crystal  symmetry  case  theory  remark  ΔH_f [eV per atom]
Al5As2Sb3  Cm  -  DFT (r2SCAN)  -  -0.39
Pt3PdSe8  R-3m  two-dimensional crystal, layer count 1  TM  doubtful: it includes the strain energy of another functional's geometry  -0.28
Fr2RbSb  P6_3/mmc  -  PET-MAD-S 1.6 (machine-learned potential)  -  -0.46
Hf2NbSnS8  P2/m  two-dimensional crystal, layer count 1  r2SCAN+D3(BJ)-ATM+SOC  doubtful: it includes the strain energy of another functional's geometry  -1.28
Ta2NbGa2  P4/mbm  -  SevenNet-l3i5 (machine-learned potential)  -  -0.30
NaLuSe2  R-3m  -  DFT (r2SCAN)  -  -1.94
Zr3VIn2C2  P3m1  -  r2SCAN+D3(BJ)-ATM  doubtful: it includes the strain energy of another functional's geometry  -0.71
Mg2Cd4Y3Ag3  Imm2  -  r2SCAN+SOC  doubtful: it includes the strain energy of another functional's geometry  -0.27
ScAgTiSeS3  C2/m  -  PET-OMAD-S (machine-learned potential)  -  -1.25
Cu12AlGe3  Im-3m  -  vdW-DF3-opt2  doubtful: it includes the strain energy of another functional's geometry  -0.02
W3Mo3Al2  R32  -  optPBE-vdW  doubtful: it includes the strain energy of another functional's geometry  -0.14
HfTiNiSi3  Amm2  -  MACE-MPA-0 (machine-learned potential)  -  -0.55
Ti3MoRh  Cmcm  -  vdW-DF-C09  doubtful: it includes the strain energy of another functional's geometry  -0.46
V3Se  Pm-3n  -  PET-OMat-S (machine-learned potential)  -  -0.23
Co3Si  Cmcm  -  DFT (r2SCAN)  -  -0.25
TiTaO4  P2_1/c  -  MACE-MPA-0 (machine-learned potential)  -  -3.02